Crystal & Space group & System & Functional & Surface energy [J/m²] \\
\hline
Al$_2$PSb (11$\bar{2}$0) surface & P3m1 & 6.1 Å thick film & GGA-PBEsol & 0.64 \\